First-principles data

Calculations on a C atom (bonded to 2 H, N and C; C-N 1.46 Å, C-C 1.52 Å) of intact adsorbed SiH3(NEt2) on pristine RuAl (110) facet (1.00 nm⁻² coverage) with PBEsol ΔSCF on r2SCAN+rVV10 geometries (remark: not checked against measurements; at best metastable, as a reacted form is lower) yield a core-level C 1s binding-energy shift (relative to C bonded to 2 H, N and C in gaseous SiH3(NEt2), after adding the adsorbate-free surface's work function) of -1.03 eV.
With RPBE ΔSCF on r2SCAN+rVV10 geometries, we obtain for a C atom (in C14H17Ru; bonded to 2 H and C, and to 2 Ru of the surface) of the adsorbed product of the step Ru(EtCp)2 → C14H17Ru* + H* (Ru(EtCp)2 dissociates at a C-H bond of an ethyl's CH3) on Ru(0001), with a quarter layer of O in hcp hollows (2×2) (coverage 0.99 per nm²) (remark: not checked against measurements; the product may have lower forms) a C 1s XPS chemical shift vs. C bonded to H, 2 C and Ru in the free Ru(EtCp)2 molecule (non-hydrogen neighbours at 1.43, 1.43 and 2.18 Å), after addition of the work function of the adsorbate-free surface of -1.09 eV.
Calculations on a C atom (bonded to H, 2 C and Ru; one of 4 alike) of intact adsorbed (benzene)(1,3-cyclohexadiene)ruthenium on pristine Mo(110) (0.89 nm⁻² coverage) with RPBE ΔSCF on r2SCAN+rVV10 geometries (remark: not checked against measurements; partly dissociated, with a bond stretched by over 18%) yield a core-level C 1s binding-energy shift (relative to C bonded to H, 2 C and Ru in gaseous Ru(C6H6)(chd), 1.43, 1.52 and 2.16 Å from its heavy neighbours, after adding the adsorbate-free surface's work function) of -0.20 eV.
Calculations on a C atom (bonded to H, N and C; one of 2 alike) of intact adsorbed pyridine on fluorinated (-111) facet of m-HfO2 (θ_F = 18.3 nm⁻²) (0.76 nm⁻² coverage) with r2SCAN ΔSCF on r2SCAN+rVV10 geometries (remark: not checked against measurements; the surface is metastable, as it has a lower form; a bond of the surface opens) yield a core-level C 1s binding-energy shift (relative to C bonded to H, N and C in gaseous pyridine) of 0.83 eV, an initial-state part of the C 1s shift (relative to C bonded to H, N and C in gaseous pyridine) of 2.02 eV and a final-state (screening) part of the C 1s shift (relative to C bonded to H, N and C in gaseous pyridine) of -1.19 eV.
With r2SCAN ΔSCF on r2SCAN+rVV10 geometries, we obtain for a C atom (bonded to 2 H, C and S) of intact adsorbed EtSH on bare Ge(100) in the p(2×2) buckled-dimer reconstruction (0.78 nm⁻² coverage) (remark: not checked against measurements; less sure, as electrons probably drifted into a level that the hole pulls down) a core-level C 1s binding-energy shift (relative to C bonded to 2 H, C and S in gaseous EtSH) of -1.00 eV and a final-state (screening) part of the C 1s shift (relative to C bonded to 2 H, C and S in gaseous EtSH) of -2.24 eV.
With PBEsol ΔSCF on r2SCAN+rVV10 geometries, we obtain for a C atom (in C9H24HfN3; bonded to 3 H and C; one of 3 alike) of the adsorbed product of the step O-H* + Hf(NEtMe)4 → O-Hf(NEtMe)3* + HNEtMe on am-SiO2 with a surface OH concentration of 4.1 per nm² (0.69 nm⁻² coverage) (remark: not checked against measurements; one small patch, and a learned potential made the glass; the surface is metastable, as it has a lower form; the product may have lower forms) a shift in C 1s binding energy from that of C bonded to 3 H and another C in tetrakis(ethylmethylamino)hafnium vapour of 0.11 eV.
With r2SCAN ΔSCF on r2SCAN+rVV10 geometries, we obtain for a C atom (bonded to 2 H, C and Ga; C-C 1.52 Å, C-Ga 1.99 Å) of intact adsorbed GaEt3 on pristine NiAl (110) facet (1.08 nm⁻² coverage) (remark: not checked against measurements; at best metastable, as a reacted form is lower) a core-level C 1s binding-energy shift (relative to C bonded to 2 H, C and Ga in gaseous GaEt3, after adding the adsorbate-free surface's work function) of -1.17 eV, an initial-state part of the C 1s shift (relative to C bonded to 2 H, C and Ga in gaseous GaEt3, after adding the adsorbate-free surface's work function) of 0.75 eV and a final-state (screening) part of the C 1s shift (relative to C bonded to 2 H, C and Ga in gaseous GaEt3, after adding the adsorbate-free surface's work function) of -1.92 eV.
Calculations on the antimony-carbon pair (Sb_{Si}–C_{i}) in diamond cubic silicon (space group Fd-3m, No. 227) (charge -1, atom: C with 3 Si at 1.77 to 1.79 Å, part of the defect) with r2SCAN ΔSCF (remark: such values missed their lab check; one k-point can split like atoms by about 0.3 eV) yield a C 1s core-level shift with respect to C_Si in the 0 charge state of -2.95 eV, an initial-state C 1s binding-energy shift with respect to the C_Si defect with charge 0 of -2.89 eV and a core-hole screening contribution to the C 1s binding-energy shift with respect to substitutional C_Si with charge 0 of -0.06 eV.
With r2SCAN ΔSCF on r2SCAN+rVV10 geometries, we obtain for a C atom (bonded to H, N and C, and to W of the surface; one of 2 alike) of intact adsorbed 1,3-dimethylimidazol-2-ylidene on pristine W(110) (0.88 nm⁻² coverage) (remark: not checked against measurements) a core-level C 1s binding-energy shift (relative to C bonded to H, C and N in gaseous IMe, after adding the adsorbate-free surface's work function) of -0.75 eV, an initial-state part of the C 1s shift (relative to C bonded to H, C and N in gaseous IMe, after adding the adsorbate-free surface's work function) of 2.25 eV and a final-state (screening) part of the C 1s shift (relative to C bonded to H, C and N in gaseous IMe, after adding the adsorbate-free surface's work function) of -3.00 eV.
With r2SCAN ΔSCF on r2SCAN+rVV10 geometries, we obtain for a C atom (bonded to 3 H and Si; one of 3 alike) of intact adsorbed SiMe3(OMe) on am-Al2O3 with a surface OH concentration of 7.2 per nm² (0.90 nm⁻² coverage) (remark: not checked against measurements; one small patch, and a learned potential made the glass; the surface is metastable, as it has a lower form) a core-level C 1s binding-energy shift (relative to C bonded to 3 H and Si in gaseous SiMe3(OMe)) of 0.03 eV, an initial-state part of the C 1s shift (relative to C bonded to 3 H and Si in gaseous SiMe3(OMe)) of 0.77 eV and a final-state (screening) part of the C 1s shift (relative to C bonded to 3 H and Si in gaseous SiMe3(OMe)) of -0.74 eV.
Calculations on a C atom (in C2H5; bonded to 3 H and C) of reacted ZnEt2 (split into C2H5Zn (on Ir) and C2H5 (on Ir)) on pristine Ir(111) (0.98 nm⁻² coverage) with RPBE ΔSCF on r2SCAN+rVV10 geometries (remark: not checked against measurements; other products may be lower) yield a ΔE_B(C 1s) relative to C bonded to 3 H and C in ZnEt2(g), after adding the adsorbate-free surface's work function Φ of -1.44 eV.
Calculations on a C atom (bonded to 3 H and C; one of 2 alike) of intact adsorbed ZnEt2 on bare a-InGaZnO4 (0.86 nm⁻² coverage) with r2SCAN ΔSCF on r2SCAN+rVV10 geometries (remark: not checked against measurements; one small patch, and a learned potential made the glass; at best metastable, as a reacted form is lower) yield a core-level C 1s binding-energy shift (relative to C bonded to 3 H and C in gaseous ZnEt2) of -0.22 eV, an initial-state part of the C 1s shift (relative to C bonded to 3 H and C in gaseous ZnEt2) of 1.10 eV and a final-state (screening) part of the C 1s shift (relative to C bonded to 3 H and C in gaseous ZnEt2) of -1.32 eV.
With r2SCAN ΔSCF on HSE06 geometries, we obtain for a C atom (bonded to 4 Si at 1.85 to 1.90 Å; 3.4 Å from the defect's centre; 0.7 Å into the 4H-SiC from the interface at the C face (000-1) of 4H-SiC) at interstitial H (charge -1; 1.7 Å into the amorphous SiO2 from the interface at the C face (000-1) of 4H-SiC) in a stack of SiO2 on the polar faces of 4H-SiC (remark: atoms' shifts narrowly missed their lab check; one small model of the interface; atoms move off their sites) a C 1s core-level shift relative to the same atom in the defect-free structure of -0.76 eV.
Calculations on a C atom (in C2H6In; bonded to 3 H and In; one of 2 alike) of the adsorbed product of the step O-H* + InMe3 → O-InMe2* + CH4 on (0001)-oriented wurtzite-phase ZnO, surface-hydroxylated to 5.6 bridging OH groups/nm² (0.92 nm⁻² coverage) with HSE06 ΔSCF on r2SCAN+rVV10 geometries (remark: not checked against measurements; the slab has an unscreened polarization field; the product may have lower forms) yield a C 1s core-level shift (CLS) referenced to C with 3 H and one In as bonded neighbors in the free TMIn molecule of -2.22 eV.
Calculations on a C atom (in C8H8O2Ru; bonded to H, 2 C and Ru; C-C 1.43 to 1.51 Å, C-Ru 2.23 Å; one of 2 alike) of the adsorbed product of the step Ru(chd)(CO)3 → Ru(chd)(CO)2* + CO (chd = 1,3-cyclohexadiene) on β-Si3N4(0001) surface with 6.0 NH2 and 6.0 NH groups per nm² (0.67 nm⁻² coverage) with r2SCAN ΔSCF on r2SCAN+rVV10 geometries (remark: not checked against measurements; the product may have lower forms) yield a core-level C 1s binding-energy shift (relative to C bonded to H, 2 C and Ru in gaseous Ru(chd)(CO)3, 1.43, 1.51 and 2.22 Å from its heavy neighbours) of -2.16 eV, an initial-state part of the C 1s shift (relative to C bonded to H, 2 C and Ru in gaseous Ru(chd)(CO)3, 1.43, 1.51 and 2.22 Å from its heavy neighbours) of -1.33 eV and a final-state (screening) part of the C 1s shift (relative to C bonded to H, 2 C and Ru in gaseous Ru(chd)(CO)3, 1.43, 1.51 and 2.22 Å from its heavy neighbours) of -0.83 eV.
Calculations on a C atom (in C4F5; bonded to 2 C, and to Ni of the surface) of reacted hexafluorobutadiene (split into C4F5 (on Ni and Si) and F (on Si)) on clean NiSi(010) (Pnma setting, b the shortest axis) (0.89 nm⁻² coverage) with r2SCAN ΔSCF on r2SCAN+rVV10 geometries (remark: not checked against measurements; the thin slab distorts; the surface is metastable, as it has a lower form; other products may be lower) yield a core-level C 1s binding-energy shift (relative to C bonded to 2 C and F in gaseous C4F6, after adding the adsorbate-free surface's work function) of -6.35 eV, an initial-state part of the C 1s shift (relative to C bonded to 2 C and F in gaseous C4F6, after adding the adsorbate-free surface's work function) of -3.02 eV and a final-state (screening) part of the C 1s shift (relative to C bonded to 2 C and F in gaseous C4F6, after adding the adsorbate-free surface's work function) of -3.33 eV.
Calculations on a C atom (bonded to 3 H and C) of intact adsorbed acetic acid on pristine Cu(111) (1.14 nm⁻² coverage) with PBEsol ΔSCF on r2SCAN+rVV10 geometries (remark: not checked against measurements; the hole is probably overscreened in this small cell; a charge-transfer final state, so the main line may lie higher) yield a ΔBE(C 1s) vs. C bonded to 3 H and C in AcOH(g) after adding Φ of the adsorbate-free surface of -0.53 eV.
Calculations on the vacancy-vacancy pair (V_{C}–V_{C}) in 4H-silicon carbide (4H polytype, charge +2, on the C site with 4 Si at 1.89 Å and the C site with 4 Si at 1.88 to 1.90 Å, atom: C with 4 Si at 1.84 to 1.91 Å, 3.1 Å from the defect) with HSE06 ΔSCF on r2SCAN geometries (remark: such values missed their lab check) yield a C 1s core-level shift relative to the same site in the perfect crystal of 1.03 eV and a C 1s XPS chemical shift vs. the mean of all carbon sites in the defect-free crystal of 1.00 eV.
With HSE06 ΔSCF on r2SCAN+rVV10 geometries, we obtain for a C atom (in C6H18HfN3; bonded to 3 H and N; one of 6 alike) of the adsorbed product of the step Hf(NMe2)4 → Hf(NMe2)3* + NMe2* on clean anatase TiO2(101) (0.86 nm⁻² coverage) (remark: not checked against measurements; the product may have lower forms) a C 1s XPS peak shift in binding energy, with C bonded to 3 H and one N in vapor-phase Hf(NMe2)4 set to zero of -0.24 eV.
With HSE06 ΔSCF on r2SCAN+rVV10 geometries, we obtain for a C atom (bonded to 2 O and C, and to N of the surface) of intact adsorbed acetic acid on bare AlN(10-10) (coverage 1.08 per nm²) (remark: not checked against measurements; at best metastable, as a reacted form is lower) a C 1s core-level shift (CLS) from the line of C with bonds to 2 O and to C in gas-phase AcOH of -2.76 eV.
Calculations on the carbon-germanium pair (C_{O}–Ge_{Zr}) in monoclinic zirconium dioxide (space group P21/c, No. 14) (charge -2, on the O site with 4 Zr at 2.15 to 2.27 Å, atom: C with 1 Ge at 1.90 Å and 3 Zr at 2.24 to 2.31 Å, part of the defect) with r2SCAN ΔSCF (remark: such values missed their lab check; less sure, as charge may have moved towards the hole) yield a C 1s binding energy minus that of interstitial carbon in charge state +4 of -11.06 eV and a C 1s XPS shift due to final-state effects (referenced to interstitial carbon in the +4 charge state) of -1.66 eV.